Relaxed structures from a DFT study of the aqueous cleavage of the Si-H bond of Si(SiH3)(OH)2-H (a cluster model of silicon) by OH⁻ with N(CH3)4⁺; 3 further explicit waters, its parts already together

They can include metastable forms and fragments. Learned potentials proposed many of the starting structures.

The reactants' complex (4 C, 25 H, 1 N, 6 O and 2 Si atoms, singlet), relaxed in B3LYP-D4 in a continuum of water:
38
pbc="F F F"
O 2.615 -0.404 2.454
Si 2.134 -1.335 1.241
O 0.484 -1.586 1.2
Si 2.828 -0.407 -0.828
H 2.673 -2.732 1.313
O 0.442 2.75 0.937
C -0.882 -1.616 -2.272
N -1.873 -0.548 -1.918
C -2.719 -0.234 -3.115
C -1.141 0.686 -1.483
C -2.747 -1.03 -0.799
O 0.85 0.298 4.271
O 2.918 2.125 1.881
O -0.885 0.613 2.119
H 2.827 1.146 2.13
H -0.068 -0.794 1.424
H 4.302 -0.166 -0.851
H 2.177 0.901 -1.121
H 2.531 -1.3 -1.987
H 0.181 3.601 1.318
H -1.432 -2.509 -2.592
H -0.246 -1.245 -3.085
H -0.278 -1.833 -1.385
H -2.064 0.115 -3.922
H -3.437 0.548 -2.839
H -3.246 -1.148 -3.417
H -1.877 1.457 -1.227
H -0.504 1.023 -2.309
H -0.532 0.437 -0.609
H -2.111 -1.258 0.063
H -3.46 -0.236 -0.548
H -3.276 -1.929 -1.135
H 0.653 -0.466 4.833
H 1.547 -0.026 3.615
H 1.355 2.58 1.291
H 3.133 2.583 2.707
H -0.394 0.546 2.971
H -0.48 1.395 1.674

The products' complex (4 C, 25 H, 1 N, 6 O and 2 Si atoms, singlet), relaxed in B3LYP-D4 in a continuum of water:
38
pbc="F F F"
O 0.851 4.037 0.837
Si 0.876 2.423 0.36
O -0.436 2.016 -0.447
Si 2.838 2.086 -0.897
H 3.543 -1.154 1.53
O 1.11 1.61 1.785
C 0.693 -1.667 -1.018
N -0.58 -2.103 -0.357
C -0.611 -1.586 1.05
C -0.652 -3.6 -0.344
C -1.749 -1.553 -1.118
O -1.219 1.158 3.176
O -2.624 1.506 0.876
O -0.286 1.311 -2.982
H 0.544 4.667 0.168
H -0.161 2.134 -3.475
H 4.076 2.381 -0.117
H 2.862 2.98 -2.091
H 2.969 0.691 -1.401
H 0.306 1.452 2.342
H 0.701 -2.048 -2.046
H 0.724 -0.573 -1.016
H 1.537 -2.073 -0.449
H 0.243 -2.006 1.593
H -1.553 -1.896 1.515
H -0.54 -0.494 1.017
H -0.628 -3.959 -1.38
H 0.21 -3.985 0.213
H -1.587 -3.899 0.143
H -1.71 -1.939 -2.143
H -1.679 -0.46 -1.118
H -2.671 -1.878 -0.621
H -1.827 1.274 2.399
H -1.441 1.881 3.783
H -1.792 1.689 0.325
H -2.969 0.664 0.544
H -0.336 1.594 -2.018
H 2.966 -0.682 1.381

An intermediate (4 C, 25 H, 1 N, 6 O and 2 Si atoms, singlet), relaxed in B3LYP-D4 in a continuum of water:
38
pbc="F F F"
O 0.978 0.827 1.224
Si 0.038 2.305 0.942
O 0.56 2.941 2.452
Si 1.217 2.923 -1.027
H -0.877 3.561 0.711
O 0.212 1.249 4.662
C -1.018 -0.665 -1.988
N 0.076 -1.684 -1.877
C 0.047 -2.583 -3.075
C -0.123 -2.498 -0.634
C 1.401 -0.985 -1.805
O 0.301 -1.058 3.023
O -2.273 -1.056 1.86
O -1.351 1.299 0.852
H 1.928 1.001 1.286
H 0.169 3.808 2.634
H 0.33 2.72 -2.217
H 1.515 4.39 -1.018
H 2.506 2.246 -1.376
H 0.345 1.878 3.917
H -0.848 -0.072 -2.895
H -0.994 -0.023 -1.1
H -1.977 -1.193 -2.052
H 0.193 -1.972 -3.973
H 0.855 -3.318 -2.978
H -0.926 -3.087 -3.108
H 0.677 -3.245 -0.577
H -1.102 -2.987 -0.691
H -0.081 -1.828 0.232
H 1.402 -0.342 -0.918
H 1.529 -0.387 -2.715
H 2.19 -1.743 -1.73
H 0.597 -0.393 2.343
H 0.21 0.374 4.215
H -1.948 -0.198 1.484
H -2.984 -0.807 2.468
H -0.629 -1.226 2.761
H -2.144 1.829 0.689

An intermediate (4 C, 25 H, 1 N, 6 O and 2 Si atoms, singlet), relaxed in B3LYP-D4 in a continuum of water:
38
pbc="F F F"
O 1.011 2.723 -1.635
Si -0.129 1.64 -2.088
O -1.295 1.593 -0.904
Si -1.068 2.412 -4.093
H -0.948 -1.685 -2.468
O 0.524 0.154 -2.286
C 1.244 -2.304 2.886
N 0.735 -1.767 1.583
C 0.864 -2.819 0.522
C -0.706 -1.381 1.729
C 1.533 -0.561 1.192
O -2.805 -0.585 -1.313
O -0.776 2.288 1.69
O 1.761 2.96 0.94
H 1.336 2.762 -0.695
H -1.918 0.813 -0.958
H -0.052 2.51 -5.178
H -1.694 3.755 -3.938
H -2.126 1.471 -4.554
H -0.125 -0.673 -2.372
H 2.297 -2.585 2.759
H 1.146 -1.522 3.647
H 0.646 -3.181 3.158
H 0.465 -2.418 -0.417
H 0.289 -3.698 0.835
H 1.925 -3.074 0.414
H -1.055 -0.978 0.773
H -0.784 -0.62 2.514
H -1.28 -2.274 2.002
H 2.584 -0.857 1.088
H 1.147 -0.183 0.239
H 1.424 0.197 1.975
H -2.068 -1.114 -1.782
H -3.019 -1.104 -0.522
H -1.031 2.039 0.767
H -1.314 3.067 1.899
H 0.886 2.722 1.34
H 2.376 2.278 1.251
